Simulation summary

DFT-r2SCAN gives P migration by the interstitial mechanism in WSi2 (I4/mmm) (on the way P takes a site of Si and pushes that atom out, at the highest saddle for diffusion along [001], P next to 2 Si and 2 W) a vibrational energy ħω of P in the fixed host (lower of two modes across the path) of 49 meV and a vibrational energy ħω of P in the fixed host (higher of two modes across the path) of 65 meV.
DFT-r2SCAN gives interstitial P (P$_{\mathrm{i}}$) diffusion in nickel silicide (NiSi) (Pnma, No. 62) (at rest P takes a site of Si and pushes that atom out, at the highest saddle for diffusion in three dimensions, P next to 4 Si and 5 Ni, host Si displaced off the lattice sites) a vibrational energy ħω of P in the fixed host (lower of two modes across the path) of 44 meV and a vibrational energy ħω of P in the fixed host (higher of two modes across the path) of 49 meV.